{"formula": "intermediate (IM) on the aqueous-phase pathway for Sc–N bond breaking by HF in the ScF2(H2O)-NHSc(OH)2(H2O) cluster model of ScN", "case": "3 further explicit waters, etchant at 1 mol/L, a path on which the metal first binds the new group; at this point: with the bond whole and a new group other than water on the metal", "xc": "ωB97M-V/SMD//B3LYP-D4", "Wiberg bond order between the central Sc and the leaving N": 0.46, "IAO partial charge of the central Sc [e]": 1.41, "leaving N atom charge (IAO) [e]": -1.00}